{"formula": "(11-20)-oriented Mo3S4 surface", "sg": "No. 148", "xc": "r²SCAN", "vacuum work function [eV]": 5.48}
{"formula": "(0001)-oriented La2SbI2 surface", "sg": "No. 164", "xc": "r2SCAN+rVV10", "vacuum work function [eV]": 3.93}
{"formula": "(001)-oriented AcIr2Ga4 surface", "sg": "No. 62", "xc": "r²SCAN", "vacuum work function [eV]": 3.67}
{"formula": "(20-21)-oriented LaNbGe3 surface", "sg": "No. 194", "xc": "r2SCAN+rVV10", "vacuum work function [eV]": 3.82}